| Formula | Space group | Case | Functional | Bader charge on Sb for defect charge state q = +1 [e] | Bader charge on Sb for defect charge state q = -1 [e] |
|---|---|---|---|---|---|
| Si2CN4 | Aea2 | Sb on Si's site | r²SCAN | 2.61 | 1.78 |